Simulation summary

formula; symmetry; method; electron effective mass [m_e]
KNaCdSe2; I-4m2; DFT (r2SCAN); 0.21